With rev-vdW-DF2, we obtain for the reaction Ru(dmbd)(CO)3* → Ru(CH3C(CH)C(CH2)CH3)(CO)3* + H* on Ru(10-15) (dmbd: 2,3-dimethylbutadiene) (remark: it probably has a faster way to split) a net adsorbate charge at the transition state from Bader analysis of -1.23 e and a zero-point energy correction to the forward activation energy of -0.15 eV.

Calculations on a Pb substitutional on Dy in bixbyite dysprosium oxide (at the 8a Wyckoff position with 6 O nearest neighbours, average distance 2.28 Å) with DD-RSH-CAM (remark: spin-orbit coupling matters here, and is left out; a charge may not be stable; the host's gap may be too wide; this method missed its lab check; 4f levels left out) yield a (−1/−2) charge transition level above the VBM of 6.41 eV, a (−1/−2) charge transition level below the CBM of 0.31 eV, a (−2/−3) charge transition level above the VBM of 6.53 eV and a (−2/−3) charge transition level below the CBM of 0.19 eV.

With r²SCAN molecular dynamics, we obtain for the recoil ejection of HfCl from the surface of aminated monoclinic HfO2(001), with 3.8 bridging NH2 and 3.8 bridging OH per nm², then modified (NH2 replaced by Cl: 0.9 per nm²) (kick along the outward normal to the group HfCl as a whole, which has 5 Hf-O bonds to the surface and whose Hf lies 2.54 Å below the highest atom, 1.06 nm² cell at 0 K, one trajectory after a recoil of 17.14 eV) (remark: may be off, as the trajectory didn't conserve energy well) a potential energy change at 119.8 fs of 9.92 eV, a potential energy change at 142.3 fs of 10.50 eV, a potential energy change at 167.8 fs of 10.90 eV, a potential energy change at 194.8 fs of 11.11 eV, a potential energy change at 221.8 fs of 11.62 eV and a potential energy change at 251.8 fs of 11.92 eV.

Calculations on a N substitutional on O complexed with the O vacancy in zircon-type ZrSiO4 (charge +2, spin 1/2, about Cs symmetry, nucleus: Zr with 6 O at 2.01 to 2.22 Å and 1 N at 2.28 Å, 2.28 Å from the atom with the most spin) with r²SCAN on HSE06 geometries (remark: the isotropic part is numerically unsure by about 3 MHz; the isotropic part lacks core polarization; in a test radical the isotropic part was over 25% off the all-electron value) yield a ⁹¹Zr isotropic hyperfine coupling constant of 10.8 MHz.

Calculations on the reaction Sb(CH3)3(g) → Sb(CH3)2* + CH3* (dissociative adsorption; Sb(CH3)2 goes to the Ga atom and CH3 to the As atom) at the two atoms of one dimer (bare Ga and bare As) on bare GaAs (001) face with the α variant of the centered 4×4 reconstruction (middle dimer in its block, cell area 1.28 nm²) with r²SCAN+rVV10 (remark: not checked against measurements) yield an adsorption energy before reaction, E(adsorbed) − E(separated) of -1.19 eV and a reaction energy with the separated reactants as the zero of energy, to the product of -1.13 eV.

With RPBE//rev-vdW-DF2, we obtain for the reaction Al(Me-amd)(CH3)* → Al(Me-amd)* + CH3* on Al/Cu-terminated θ-CuAl2(101) (Me-amd: N,N'-dimethylacetamidinate) (remark: this method puts whole depositions too far uphill) an energy change of the surface reaction, each species adsorbed on its own of 0.14 eV.

With HSE06 on r²SCAN geometries, we obtain for an O atom (bonded to 2 Ga and 1 Zn; to 2 Ga and 2 Zn without the defect; 1.68 Å from the defect) at an O vacancy holding one H (charge -1; as H on metal; the missing O was bonded to 1 Ga and 2 Zn; nearest metals Zn at 1.5 Å, Zn at 2.1 Å, Ga at 2.7 Å, Ga at 2.9 Å and Ga at 3.4 Å) in gallium zinc oxide (amorphous, 1 Ga per 1 Zn) (remark: such values missed their lab check; a learned potential made the glass; metals trap two of the electrons) a ¹⁷O quadrupole coupling C_Q (eQV_zz/h) of 4.81 MHz.

Calculations on C at the Σ5 (001) twist grain boundary in fcc Ir (interstitial, 1.35 solute atoms per nm²) with r²SCAN + Landauer transport (remark: this method missed its lab check on pure metals' clean boundaries; may not be converged) yield a change in specific resistance relative to the clean grain boundary of 0.001 fΩ m², a specific resistance (resistance × area) of 0.605 fΩ m², a mean probability of electron backscattering at the interface of 55.1 % and a Landauer conductance per unit area of 0.9108 ×10¹⁵ S/m².

Calculations on the reaction Ni(Me-amd)2(g) + 4 HCOOH(g) → Ni(s) + 4 HCN(g) + 8 CO(g) + 11 H2(g) (Me-amd: N,N'-dimethylacetamidinate) with ωB97M(2) with measured sublimation enthalpies (remark: the same calculation in ωB97M-V missed its lab check) yield a ΔH_r at 298 K of 11.47 eV.

With HSE06, we obtain for a substitutional In impurity complexed with a Fe interstitial defect in diamond cubic silicon (Fd-3m, no. 227) (total spin moment of 4 μB in the +1 charge state and 3 μB in the 0 charge state) (remark: such barriers missed their lab check, and real ones can be far lower) a hole capture barrier from Marcus theory (initial charge state 0) of 0.03 eV.

Calculations on an N atom (in C2H6N; bonded to 2 C, and to Zr of the surface; N-C 1.44 to 1.45 Å, N-surface Zr 2.09 Å) of the adsorbed product of the step Hf(NMe2)3* → Hf(NMe2)2* + NMe2* (earlier: Hf(NMe2)4 dissociates at its bond to NMe2) on clean monoclinic ZrO2(-111) surface (0.75 nm⁻² coverage) with PBEsol ΔSCF on r²SCAN+rVV10 geometries (remark: its lab check passed, but had no case like this; the product may have lower forms) yield a N 1s core-level binding energy (CLBE, from the surface's pre-adsorption vacuum level, aligned to one measured peak) of 402.29 eV.

Calculations on Li diffusion via vacancies in W2C (ditungsten carbide) (P-31m, no. 162) (replacing tungsten, with a tungsten-site vacancy as its partner) with PBEsol on r²SCAN geometries (remark: not checked against measurements; activation energies built on it missed their lab check) yield a diffusion barrier along [001] of 3.18 eV, an upper bound on the barrier to 3D long-range migration, E_m of 3.28 eV and an energy of the highest solute–vacancy exchange transition state above the lowest-energy solute–vacancy pair of 1.27 eV.

Calculations on an Ag substitutional on Zn complexed with a S substitutional on O in B4 zinc oxide (charge 0, spin 1/2, about C3v symmetry, nucleus: O with 4 Zn at 1.96 to 1.98 Å, 5.41 Å from the atom with the most spin, mean of 3 alike) with PBEsol on HSE06 geometries yield a ¹⁷O isotropic hyperfine coupling constant of -6.56 MHz, a ¹⁷O anisotropic HFCC A_aniso (A∥ = A_iso + 2A_aniso) of -3.11 MHz, an oxygen-17 quadrupole coupling constant (QCC) of -0.55 MHz and a spin-up minus spin-down electron count in the atom's Voronoi cell of 0.019 electrons.

With ωB97M-V/SMD//B3LYP-D4, we obtain for SiO2 etching by aqueous HF2⁻ plus NH4⁺ (cluster Si(OSiH3)(OH)2-OH, Si-O bond broken) (1 M pre-complexed etchant, +3 explicit H2O, associative route) (remark: this method missed its lab check) a G(product complex) − G(separated reactants) at 25 °C of 9.5 kJ mol⁻¹.

Calculations on SiGe (F-43m) with V replacing 3.12% of the Ge atoms (7.3×10²⁰ cm⁻³) (long-range-ordered alloy, regularly spaced neutral dopants, constrained to the pristine r2SCAN cell, no SO coupling) with TASK on r²SCAN geometries (remark: not checked against measurements) yield a doping-induced shift of the lowest level of the split valence band edge (majority spin) of -0.174 eV, a spectral weight of the lowest majority-spin VBM-derived level of 84 %, an energy shift on doping of the second-lowest component of the split valence band maximum in the majority-spin channel of 1.459 eV and a spectral weight of the second-lowest-energy component of the split valence band maximum in the majority-spin channel of 11 %.

With ωB97M-V//ωB97X-D3(BJ), we obtain for the protonolysis reaction TaBr5(g) + PH3(g) → Ta(PH2)Br4(g) + HBr(g) (remark: this method missed its lab check on transition metals' reaction enthalpies) an enthalpy change from reactants to products at 298 K of 78.0 kJ mol⁻¹, a ΔG_rxn (100 °C, 1 bar) of 75.7 kJ mol⁻¹, a ΔG_rxn (200 °C, 1 bar) of 74.7 kJ mol⁻¹, a ΔG_rxn (300 °C, 1 bar) of 73.5 kJ mol⁻¹ and a ΔG_rxn (400 °C, 1 bar) of 72.2 kJ mol⁻¹.

Calculations on subsurface interstitial N under the Al-terminated Al3Ti(110) surface (1.4 N atoms/nm², most stable site up to 2.15 Å deep) with rev-vdW-DF2 yield a maximum host-atom displacement of 0.17 Å and a host-lattice strain energy of 0.17 eV.

With r²SCAN on HSE06 geometries, we obtain for a Fe substitutional on Hf in ordered Hf0.5Zr0.5O2 (Pc, no. 7) (polar orthorhombic phase, Hf and Zr in alternate (001) planes, charge +1, spin 5/2, about C1 symmetry, nucleus: Zr with 7 O at 2.03 to 2.25 Å, 3.31 Å from the atom with the most spin) (remark: hardly checked against measurements for such a metal; a lower, rearranged state exists; the isotropic part lacks core polarization; in a test radical the isotropic part was over 25% off the all-electron value) an axial hyperfine parameter b of ⁹¹Zr (defined by A∥ = a + 2b) of -0.38 MHz.

Calculations on an As substitutional on Si complexed with a Ga substitutional on Si in α-quartz silica (charge -1, spin 1/2, about C1 symmetry, nucleus: O with 1 Si at 1.62 Å and 1 As at 1.84 Å, 1.84 Å from the atom with the most spin) with HSE06 (remark: this charge is never the stable one) yield a smallest-magnitude principal value of the ¹⁷O hyperfine tensor of -78.8 MHz, a ¹⁷O A-tensor eigenvalue of intermediate magnitude of -79.1 MHz, a largest-magnitude principal value of the ¹⁷O hyperfine tensor of -200 MHz and a core correction A_1c to the ¹⁷O Fermi-contact hyperfine coupling of 32.5 MHz.

With PBEsol on HSE06 geometries, we obtain for C on Si's site next to a vacancy of Si in 3C-SiC (F-43m) (3C polytype, charge -1, spin 3/2, about Cs symmetry, nucleus: C with 3 Si at 1.83 Å, 3.38 Å from the atom with the most spin, mean of 2 alike) an isotropic HFCC for ¹³C of 38.7 MHz, a b(¹³C) (where A∥ = a + 2b) of 14.7 MHz and a spin-up minus spin-down electron count in the atom's Voronoi cell of 0.522 electrons.

Calculations on the pre-reaction complex of the gas-phase ligand exchange RhCl(PF3)2 + SiH(CH3)3 → RhH(PF3)2 + SiCl(CH3)3 (calculated as a singlet) with ωB97X-D3(BJ) yield a Si–Cl separation for the bond created by the reaction of 3.43 Å and a Mayer bond order (MBO) of the Si–Cl bond created during the reaction of 0.03.

With r²SCAN+rVV10, we obtain for a C atom (bonded to O and 2 C, and to Co of the surface) of intact adsorbed acetone on bare (0001)-oriented cobalt surface (1.19 nm⁻² coverage) a bond length d(C-O) of 1.37 Å, a bond distance R(C–C) of 1.50 Å, a length of the C-Co bond to the substrate of 2.02 Å and a Δz above the uppermost heavy atom of the adsorbate-free surface of 2.1 Å.

With r²SCAN+rVV10, we obtain for a 6-atom In cluster on β-Si3N4(10-10) with 4.5 NH2 and 4.5 NH per nm² (lowest-energy flat-lying configuration) (remark: the flat form may be barely stable, or a saddle; the flat form isn't level) a minimum In–In distance within the cluster of 2.86 Å, a shortest interatomic distance to H in the surface of 2.55 Å, a Q_Bader of the cluster of 0.14 e, a total Hirshfeld spin moment of the cluster of 0.0 μ_B and an E_adh (vs. isolated cluster at its as-adsorbed geometry, positive if bound) of 1.50 eV.

Calculations on the reaction SiH4* + Br* → SiH3* + HBr* on Sc/Si-terminated ScSi(010) (axes c < a < b) with harmonic transition-state theory on rev-vdW-DF2 (remark: this method missed its lab check on barriers) yield a log10 of the forward rate constant in s⁻¹ at 200 °C, per site at unit coverages of -11.5, a log10 of the forward rate constant in s⁻¹ at 300 °C, per site at unit coverages of -7.2, a log10 of the forward rate constant in s⁻¹ at 400 °C, per site at unit coverages of -4.2 and a log10(k_rev/s⁻¹) at 300 °C, per site at unit coverages of 12.1.

With r2SCAN, we obtain for Cd_i migration in Mo3Si (trimolybdenum silicide) (Pm-3n, no. 223) (remark: not checked against measurements; a lower path may be missing) a barrier to long-range 3D migration of 2.01 eV and a solution energy at the highest saddle point, relative to bulk Cd of 10.39 eV.

Calculations on a Mg substitutional on Al complexed with a Mg substitutional on Al in wurtzite aluminum nitride (P63mc, no. 186) (most favourable atomic arrangement for each defect charge) with DD-r²SCAN (remark: not checked against measurements) yield a relaxation volume for q = +1, E_F at the VBM of 11.3 Å³, an Ω_rel for q = +1 with E_F at the conduction-band minimum of 18.3 Å³, a sensitivity of the defect formation energy to biaxial tensile strain in the (001) plane, charge state +1, electron chemical potential at the VBM of -187 meV/%, a lowest slope of formation energy vs. tensile strain among defect orientations, uniaxial stress along [100], charge +1, Fermi level at the valence band maximum of -104 meV/% and an upper limit over orientations of the formation energy vs. tensile strain slope, uniaxial stress along [100], charge +1, Fermi energy at the valence band edge of -41 meV/%.

With optB88-vdW//rev-vdW-DF2, we obtain for CHCHCCHC(ads) → CHCHCCH(ads) + C(ads) on Al-terminated NiAl(100) (remark: the same calculation in rev-vdW-DF2 missed its lab check) a transition-state energy relative to the adsorbed reactant of 1.19 eV.

Calculations on a Cl atom (in BCl2; bonded to B, and to Al of the surface) of the adsorbed product of the step BCl3 → BCl2* + Cl* on bare Al(111) (coverage 0.91 per nm²) with r²SCAN ΔSCF on r²SCAN+rVV10 geometries (remark: its lab check passed, but had no case like this; the product may have lower forms) yield a Cl 2p3/2 binding energy (referenced to the Fermi level, calibrated to one measured line) of 199.43 eV.

With HSE06, we obtain for an O atom (bonded to 3 Al at 1.78 to 2.05 Å; 2.3 Å from the defect's centre; 3.4 Å into the amorphous Al2O3 from the interface at the Ga face (0001) of Al0.25Ga0.75N) at an O vacancy (charge 0; 2.7 Å into the amorphous Al2O3 from the interface at the Ga face (0001) of Al0.25Ga0.75N) in a stack of Al2O3/Al0.25Ga0.75N(0001) stack (remark: one small model of the interface; the glass has partly ordered; atoms move off their sites) a ground-state intrinsic atomic orbital (IAO) charge on the oxygen atom of -0.89 e.

With harmonic transition-state theory on r²SCAN+rVV10//rev-vdW-DF2, we obtain for the CH3CH* → CH2CH* + H* step on a η2-CuAl(001) slab with Al/Cu termination, Miller indices referred to axes b < c < a (remark: the same calculation in rev-vdW-DF2 missed its lab check on barriers) a base-10 logarithm of the forward reaction rate constant in s⁻¹ at 200 °C of 1.6, a base-10 logarithm of the forward reaction rate constant in s⁻¹ at 300 °C of 3.6, a base-10 logarithm of the forward reaction rate constant in s⁻¹ at 400 °C of 5.0 and a log10(k_rev/s⁻¹) at 300 °C, per site at unit coverages of 7.7.

With r2SCAN, we obtain for polar orthorhombic (Pca21) Hf0.5Zr0.5O2 with La on 3.12% of the cation sites and P on 3.12% of the cation sites (stress-free, one quasi-random Hf15Zr15LaPO64 cell, single domain, axis 1 the long one and 3 along the polarization as counted from fluorite) (remark: not checked against measurements) an elastic stiffness constant C11 of 314 GPa, an elastic stiffness constant C22 of 356 GPa, an elastic stiffness constant C33 of 356 GPa, an elastic stiffness constant C23 of 132 GPa, an elastic stiffness constant C13 of 105 GPa and an elastic stiffness constant C12 of 123 GPa.

With HSE06 on r²SCAN geometries, we obtain for a Zn atom (bonded to 4 O; 2.34 Å from the defect) at an O vacancy holding one H (charge -1; as H on metal; the missing O was bonded to 1 In, 1 Ga and 2 Zn; nearest metals Zn at 1.9 Å, Zn at 2.0 Å, Ga at 2.0 Å, In at 2.2 Å and Zn at 2.8 Å) in amorphous mixed oxide of indium, gallium and zinc in the atomic proportions 1:3:6 (remark: such values missed their lab check; a learned potential made the glass; it may ionize in a larger cell; metals trap two of the electrons, and in HSE06 such forms are almost never as stable as charge +1) a ⁶⁷Zn quadrupole coupling C_Q (eQV_zz/h) of 31.5 MHz.